Simulation summary

Calculations on PtCu (space group Pm-3m) with RPA@r2SCAN yield an energy per atom referenced to the Pmmn structure of 15.63 meV atom⁻¹.
Calculations on MoCu<sub>3</sub> (space group Pmmm) with MACE-MPA-0 (machine-learned potential) (remark: doubtful: it relaxed to a cell whose proportions differ from the given one's by over 8%) yield an energy per atom referenced to the Pmmn structure of -111.3 meV atom⁻¹.